Computed values

Compound & Case & Theory & Remark & Quadrupole coupling constant C_Q of ¹¹⁵In [MHz] & EFG tensor asymmetry \\
\hline
low-density non-crystalline InGaZnO4 (mass density 4.75 g/cm³) & In atom (bonded to 5 O; 3.91 Å from the defect) at an O vacancy holding one H (charge +1; as H on metal; the missing O was bonded to 2 In and 1 Ga; nearest metals Ga at 1.9 Å, In at 2.1 Å, In at 2.5 Å, Ga at 3.3 Å and In at 3.7 Å) & r2SCAN & such values missed their lab check, which had only other elements; a learned potential made the glass; the sign means little, as η is near 1 & -229 & 0.90 \\